Computed values

[DFT (r2SCAN)] single O vacancy in the near-interface region of an amorphous SiO2/(-201)-oriented β-Ga2O3 structure, site with 3 Ga nearest neighbours, 0.9 Å into β-Ga2O3 from interface 2 (remark: one site in one model; a metastable level in HSE06; not converged with the cell's size; the same calculation in HSE06 missed its lab check): defect transition energy (+2/+1) measured upward from the top of the β-Ga2O3 valence band = 1.88 eV